{"compound": "C", "space_group": "Fd-3m, no. 227", "system": "N–Mg complex (N_C–Mg_C), charge 0, spin 1/2, about Cs symmetry", "method": "DD-PBE0 on HSE06 geometries", "total spin-up minus spin-down population of the C atoms [electrons]": 0.94, "total spin-up minus spin-down population of the Mg atoms [electrons]": 0.06, "total spin-up minus spin-down population of the N atoms [electrons]": 0.00}
{"compound": "4H-SiC", "space_group": "P63mc", "system": "C on Si's site next to Ti on Si's site, 4H polytype, charge -1, spin 1/2, on the quasi-cubic site of Si and the quasi-cubic site of Si, about C1 symmetry", "method": "r2SCAN on HSE06 geometries", "total spin-up minus spin-down population of the C atoms [electrons]": 0.16, "total spin-up minus spin-down population of the Si atoms [electrons]": 0.18, "total spin-up minus spin-down population of the Ti atoms [electrons]": 0.66}